monoclinic InVO4 (C2/m), neutral In vacancy, site 4g at 0 0.19 0, In-rich / DFT-r2SCAN / unrelaxed formation energy 10.84 eV / change of net moment 1 μB
Ag<sub>3</sub>Cu<sub>3</sub>P<sub>2</sub>S<sub>8</sub> (P1), As<sub>S</sub>, at (0.86, 0.82, 0.28), Wyckoff 1a / DFT-HSE06 (remark: further charges may be stable) / transition level above valence band (0/-1) 0.93 eV / transition level below conduction band (0/-1) 1.41 eV
strontium gallium tantalate (Sr<sub>2</sub>GaTaO<sub>6</sub>) (I4/m), Cr<sub>Ta</sub> / r2SCAN with HSE06 band edges / transition level above valence band (+1/0) 1.46 eV / transition level below conduction band (+1/0) 4.20 eV / transition level above valence band (0/-1) 1.87 eV / transition level below conduction band (0/-1) 3.79 eV / transition level above valence band (-1/-2) 2.62 eV / transition level below conduction band (-1/-2) 3.04 eV
Cu<sub>2</sub>BeSiSe<sub>4</sub> (I-42m), P<sub>Si</sub> / r2SCAN with HSE06 band edges / emission width at 300 K (hole capture at charge -1) 0.26 eV
beta-RbSmMo<sub>2</sub>O<sub>8</sub>, H<sub>i</sub> / r2SCAN with HSE06 band edges / unpaired electrons (charge +1) 0.00 / unpaired electrons (charge 0) 1 / unpaired electrons (charge -1) 0.00
Ca<sub>6</sub>HfO<sub>8</sub> (Fm-3m), H<sub>i</sub>, in the growth regime where the defect forms most readily / r2SCAN with HSE06 band edges / formation energy with Fermi level at valence band top (charge +1) -2.00 eV / formation energy with Fermi level at valence band top (charge 0) 2.98 eV / formation energy with Fermi level at valence band top (charge -1) 6.28 eV
Pt7Zn12 (Pbam), (110) surface, ending in Zn over Pt, half a plane of Zn, Pt, Zn, Pt, Zn, half a plane of Zn, PtZn2 and Zn / DFT-r2SCAN / work function 4.5 eV
Sc<sub>3</sub>RhGa<sub>3</sub>Ge<sub>2</sub> (P-62m), (10-10) surface plane, terminated by Sc over Ge / DFT-r2SCAN / outer atoms move out from slab middle (Sc) -0.19 Å
Rb<sub>4</sub>B<sub>9</sub>S<sub>9</sub> (P-1), (1-10) surface plane, terminated by S over Rb / DFT-r2SCAN / filled surface states above valence top 0.24 eV / tensile surface stress averaged over directions 0.2 N/m
strontium zinc oxide (SrZnO<sub>2</sub>) (Pnma), (102) surface plane, terminated by SrO over Sr, from the bulk band edges / DFT-HSE06 / electron affinity 0.8 eV
4H-SiC (P63mc), Ti on Si's site, site 2a at 0 0 0 / DFT-HSE06 / transition level above valence band (0/-1) 2.95 eV / transition level below conduction band (0/-1) 0.19 eV; vs lab value: SiC (4H, P63mc): defect level below the conduction band 0.17 eV (for Ti, acceptor, electron trap, one of two levels), defect level below the conduction band 0.12 eV (for Ti, acceptor)
monoclinic zirconium dioxide (P2<sub>1</sub>/c), Hf<sub>Zr</sub>–F<sub>i</sub> center / DFT-HSE06 (remark: Hf_Zr–F_i can rearrange into a lower defect; F_i can rearrange into a lower defect) / binding energy (positive if they attract) (Fermi level at mid-gap) 0.00 eV / binding energy (positive if they attract) (Fermi level at the conduction band's bottom) 0.00 eV